- gas-phase ion-pair formation e⁻ + InH(NEt2) → In(NEt2)⁺ + H⁻ + e⁻: B2GP-PLYP-D3(BJ)//ωB97X-D3(BJ) (remark: not checked against measurements) thermochemical threshold at 0 K 7.13 eV